Simulation summary

SiO2 glass of ordinary density modelled by the bond-switching method, reaction Si-O + H2O → Si-OH + H-O of one molecule with one Si-O bond, in the product state after cleavage of one typical Si–O bond (length 1.61 Å, Si–O–Si angle 166°, Si center bound to 4 O, departing O to 2 Si) by r2SCAN+rVV10 (remark: the glass is a bond-switching model; other bonds change too; the attacked bond doesn't fully break) => distance from the attacked Si to the leaving O 1.94 Å, distance from the attacked Si to the molecule's O 1.75 Å, distance from the molecule's O to the transferred H 3.06 Å, distance from the leaving O to the transferred H 0.97 Å
non-crystalline Y2Si2O7, reaction Si-O + H2O → Si-OH + H-O of one molecule with one Si-O bond, at one 1.7 Å bond picked for a low product, with the attacked Si bonded to 4 O, and the leaving O to 2 Si and 1 Y at angles of 128° and 139° to the bond, at the transition state by r2SCAN+rVV10 (remark: a learned potential made the glass; other bonds change too; the highest of 3 saddles; the H passes by way of another atom) => distance from the attacked Si to the leaving O 2.21 Å, distance from the attacked Si to the molecule's O 1.77 Å, distance from the molecule's O to the transferred H 1.32 Å, distance from the leaving O to the transferred H 2.41 Å
phosphorus-doped oxide (PSG) with 1 P per 8 Si (Si32P4O74 cell), reaction Si-O + HF → Si-F + H-O of one molecule with one Si-O bond, in the activated complex for reaction at Si in 4-fold O coordination, cleaving a typical 1.61 Å bond to O that links 2 Si at an angle of 162° by r2SCAN+rVV10 (remark: the glass is a bond-switching model; a higher saddle may lie on the way) => distance from the attacked Si to the leaving O 1.83 Å, distance from the attacked Si to the molecule's F 1.85 Å, distance from the molecule's F to the transferred H 1.47 Å, distance from the leaving O to the transferred H 1.02 Å
amorphous HfSiO4, reaction Si-O + H2 → Si-H + H-O of one molecule with one Si-O bond, at one 1.65 Å bond picked as typical, with the attacked Si bonded to 4 O, and the leaving O to 1 Si and 2 Hf at angles of 95° and 127° to the bond, in the product by r2SCAN+rVV10 (remark: a learned potential made the glass; other bonds change too) => distance from the attacked Si to the leaving O 2.79 Å, distance from the attacked Si to the molecule's attacking H 1.47 Å, distance from the molecule's attacking H to the transferred H 1.88 Å, distance from the leaving O to the transferred H 0.98 Å
Si42C10O64 model of amorphous silicon oxycarbide containing 9 at.% carbon and no hydrogen, reaction Si-O + HCl → Si-Cl + H-O of one molecule with one Si-O bond, in the product formed at one typical bond 1.67 Å long, which had 3 O and 1 C around the attacked silicon and 2 Si around the outgoing oxygen at 131° to the bond by r2SCAN+rVV10 (remark: the glass is a bond-switching model) => distance from the attacked Si to the leaving O 3.82 Å, distance from the attacked Si to the molecule's Cl 2.03 Å, distance from the molecule's Cl to the transferred H 2.11 Å, distance from the leaving O to the transferred H 0.96 Å
amorphous SiO2 with one OH group to six Si (modelled as Si36O75H6), reaction Si-O + H2O → Si-OH + H-O of one molecule with one Si-O bond, at one 1.62 Å bond picked as typical, with the attacked Si bonded to 4 O, and the leaving O to 2 Si at an angle of 131° to the bond, in the product by r2SCAN+rVV10 (remark: the glass is a bond-switching model) => distance from the attacked Si to the leaving O 2.45 Å, distance from the attacked Si to the molecule's O 1.63 Å, distance from the molecule's O to the transferred H 2.84 Å, distance from the leaving O to the transferred H 0.99 Å
BPSG (Si28B6P4O75 model, Si:B:P = 14:3:2), reaction Si-O + HF → Si-F + H-O of one molecule with one Si-O bond, state: pre-reaction complex, site: one bond selected for low TS energy, length: 1.63 Å, attacked Si neighbours: 4 O, leaving O neighbours: 2 Si, bond angle at leaving O: 126° by r2SCAN+rVV10 (remark: the glass is a bond-switching model) => distance from the attacked Si to the leaving O 1.66 Å, distance from the attacked Si to the molecule's F 3.21 Å, distance from the molecule's F to the transferred H 0.95 Å, distance from the leaving O to the transferred H 1.81 Å
amorphous fluorinated silicon oxide (SiOF) with 7 at.% fluorine (simulation cell Si36F8O68), reaction Si-O + H2 → Si-H + H-O of one molecule with one Si-O bond, at one 1.63 Å bond picked for a low product, with the attacked Si bonded to 4 O, and the leaving O to 2 Si at an angle of 123° to the bond, with the molecule beside it, before it reacts by r2SCAN+rVV10 (remark: the glass is a bond-switching model) => distance from the attacked Si to the leaving O 1.63 Å, distance from the attacked Si to the molecule's attacking H 3.07 Å, distance from the molecule's attacking H to the transferred H 0.74 Å, distance from the leaving O to the transferred H 2.84 Å
non-crystalline Na2Si2O5, reaction Si-O + H2O → Si-OH + H-O of one molecule with one Si-O bond, at one 1.67 Å bond picked for a low product, with the attacked Si bonded to 4 O, and the leaving O to 2 Si and 1 Na at angles of 92° and 150° to the bond, at the transition state by r2SCAN+rVV10 (remark: a learned potential made the glass; other bonds change too) => distance from the attacked Si to the leaving O 2.23 Å, distance from the attacked Si to the molecule's O 1.71 Å, distance from the molecule's O to the transferred H 0.99 Å, distance from the leaving O to the transferred H 1.72 Å
organosilicate glass (SiCOH) with CH2 as a quarter of its bridges (modelled as Si32C16O48H32), reaction Si-O + HCl → Si-Cl + H-O of one molecule with one Si-O bond, at one 1.62 Å bond picked as typical, with the attacked Si bonded to 4 O, and the leaving O to 2 Si at an angle of 144° to the bond, in the product by r2SCAN+rVV10 (remark: the glass is a bond-switching model; the attacked bond doesn't fully break) => distance from the attacked Si to the leaving O 2.05 Å, distance from the attacked Si to the molecule's Cl 2.11 Å, distance from the molecule's Cl to the transferred H 3.53 Å, distance from the leaving O to the transferred H 0.99 Å
borosilicate glass with four B to 15 Si (modelled as Si30B8O72), reaction Si-O + HF → Si-F + H-O of one molecule with one Si-O bond, at one 1.62 Å bond picked for a low transition state, with the attacked Si bonded to 4 O, and the leaving O to 2 Si at an angle of 130° to the bond, in the product by r2SCAN+rVV10 (remark: the glass is a bond-switching model; the attacked bond doesn't fully break) => distance from the attacked Si to the leaving O 1.82 Å, distance from the attacked Si to the molecule's F 1.70 Å, distance from the molecule's F to the transferred H 2.16 Å, distance from the leaving O to the transferred H 1.01 Å
amorphous Hf2Si2O5N2, reaction Si-O + HF → Si-F + H-O of one molecule with one Si-O bond, at one 1.59 Å bond picked as typical, with the attacked Si bonded to 2 O and 2 N, and the leaving O to 1 Si and 1 Hf at an angle of 171° to the bond, in the product by r2SCAN+rVV10 (remark: a learned potential made the glass; other bonds change too; the attacked bond doesn't fully break) => distance from the attacked Si to the leaving O 1.75 Å, distance from the attacked Si to the molecule's F 1.74 Å, distance from the molecule's F to the transferred H 3.18 Å, distance from the leaving O to the transferred H 0.98 Å